Formula, Symmetry, System, experimental value, Functional, Remark, Result
TaC on twelve Al–N bilayers on +0%-strained GaN with In in plane 3 of the channel, -, -, -, our DFT code (LDA), planes in order from the GaN, sheet carrier density 24.9 10¹²/cm²; avg. barrier height 2.14 eV; smallest buckling of any nitride plane 0.55 Å; depth of the electron gas 5.44 Å; intersubband spacing 0.972 eV
Zn2RhMg, "I4/mmm, tetragonal", -, -, r²SCAN, -, average volume per atom 14.2 A^3/atom
Ir2BaSi2, "I4/mmm, tetragonal", -, -, r²SCAN, -, ρ_calc 9.35 g/cm^3; cohesive energy of the solid 6.03 eV atom⁻¹; total DOS at the Fermi energy 0.204 per eV per atom
indium oxybromide, "Pmmn, orthorhombic", -, -, HSE, -, theoretical lowest direct bandgap 3.51 eV
Mg2Li3SbTe2, "P3m1, trigonal", H_{i}, -, "r2SCAN, against HSE06's band edges", -, "min(ET − EV, EC − ET) for the deepest defect level 0.89 eV; donor ionization energy ΔED from the conduction band edge 1.45 eV; acceptor level above the VBM 0.89 eV"
Li4OsH6, R-3c, -, -, r²SCAN, -, theoretical E_gap 3.17 eV
"lithium-doped CdTe containing 50 mol% ZnTe, with a dopant concentration of 10^19.3 cm⁻³, grown at 1000 °C and anion share 0.9", -, -, -, VASP (PBEsol), -, log₁₀(p/cm⁻³) 19.42; EA − EV 0.0472 eV; log₁₀ solid solubility (cm⁻³) 21.26; supersaturation (μ − μ_sat) -0.548 eV
LaBa2Na5O6, "Cm, monoclinic", -, -, r²SCAN, -, magnetic moment 0.00 μ_B/atom
cubic pyrochlore yttrium pyrogermanate, -, -, -, HSE, -, theoretical lowest direct bandgap 5.31 eV
Sc4Sn3O12, P-1, -, -, r²SCAN, -, formation enthalpy -2.89 eV atom⁻¹
BaSiN2, "Cmce, orthorhombic", (010) facet, -, r2SCAN+rVV10, -, surface energy γ 0.70 J m⁻²
orthorhombic perovskite sodium tantalate, "Pnma, orthorhombic", -, density 7.127 g/cm³ (single crystal), r²SCAN, -, ρ_calc 7.15 g/cm^3; decomposition energy (negative if stable) -56 meV/atom; cohesive energy of the solid 6.41 eV atom⁻¹
SnLaTe3, "P4/nmm, tetragonal", -, -, GGA-PBEsol, -, ρ_calc 6.88 g/cm^3; total DOS at the Fermi energy 0.18 per eV per atom
Ca2P2Se6, "R-3, rhombohedral", -, -, HSE, -, theoretical E_gap 3.25 eV
Cd knock-out event in AlAs at +2% lattice strain, -, -, -, VASP (LDA), -, threshold electron energy for displacement 291 keV; energy stored in the Frenkel pair 3.91 eV; activation energy for return 0.261 eV; pair relaxation volume -4.36 Å3
S in Al38Ga10N48 at −1% strain, -, -, -, "VASP (PBEsol, Makov-Payne)", -, depth of the thermodynamic transition level ε(+/−) -0.435 eV; photoionisation energy 0.386 eV